{"formula": "BaIn2Te4", "sg": "Cccm", "case": "(021) surface", "xc": "r²SCAN+rVV10", "remark": "may be polar", "surface energy per unit area [J/m^2]": 0.45}
{"formula": "tetragonal KPt2Si2(001) surface", "sg": "I4/mmm", "case": "another cut", "xc": "PBE", "surface energy per unit area [J/m^2]": 0.46}